First-principles data

Within r2SCAN ΔSCF on r2SCAN+rVV10 geometries, a surface Hf atom (bonded to 6 O, and to N of the adsorbate; 3.1 Å below the adsorbate-free surface's top heavy atom) beside the adsorbed product of the step O-H* + O-Hf(NMe2)3* → (O)2Hf(NMe2)2* + HNMe2 (earlier: Hf(NMe2)4 binds at O-H and loses NMe2 as HNMe2) on amorphous HfO2 bearing 6.7 OH groups per square nanometer (coverage 0.84 per nm²) (remark: its lab check passed, but had no case like this; one small patch, and a learned potential made the glass; the product may have lower forms; less sure for a transition metal in a compound) is found to have a Hf 4f7/2 chemical shift referenced to the substrate's own Hf 4f7/2 line of 0.13 eV, an initial-state contribution to the substrate-referenced hafnium 4f7/2 binding-energy shift of 0.12 eV and a screening component of the substrate-referenced hafnium 4f7/2 binding-energy shift of 0.01 eV. polar orthorhombic (Pca21) HfO2 with Si on 6.25% of the cation sites and Ti on 6.25% of the cation sites (stress-free, one quasi-random Hf28Si2Ti2O64 cell, uniform polarization reversal with oxygen crossing the cation planes, through Pbcm) was studied in DFT (LDA) (remark: not checked against measurements; the polar phase is strongly distorted), where its activation barrier for ferroelectric switching equals 158.8 meV per formula unit, its energy of the switched state referenced to the as-built state, dopants staying on the same sites equals -1.3 meV per formula unit and its ½ΔP on switching, c-axis component equals 86.7 μC/cm2. Within PBEsol on HSE06 geometries, the zinc–vacancy complex (ZnAl–VAl) in alpha-Al2O3 (R-3c, rhombohedral) (charge -1, spin 3/2, about C1 symmetry, nucleus: Al with 6 O at 1.82 to 2.00 Å, 3.71 Å from the atom with the most spin, mean of 2 alike) (remark: the ground state is unsure; the isotropic part lacks core polarization) is found to have a ²⁷Al Fermi contact coupling A_iso of -6.00 MHz and a ²⁷Al anisotropic hyperfine constant b (A∥ = a + 2b) of 0.33 MHz. Within r2SCAN+rVV10, the reaction Zr(NMe2)2* + F* + Ga(NMe2)3(g) → Zr(NMe2)3* + GaF(NMe2)2(g) at a top Zr atom (originally bonded to 6 F) on ZrF4 (β polymorph), (-111) surface (1.80 nm² cell) (remark: not checked against measurements; a state may be metastable) is found to have a reaction energy of ligand uptake of 0.70 eV.